hybrid DFT (HSE06) predicts that Mg2NiZn3 (space group R-3m) has a density of states within about 0.2 eV of the Fermi level of 0.235 states/eV per atom.
DFT (r2SCAN) predicts that Ag2MgGeS2Se2 (space group Fmm2, No. 42) has a computed smallest direct gap of 0.827 eV.